Simulation summary

HSE06 at r²SCAN's lattice run on 3C-SiC (F-43m), interstitial Si, 3C polytype, charge +3, Td symmetry finished: interatomic distance d_Si–C from the defect Si, averaged over 4 adjacent C atoms = 1.828 Å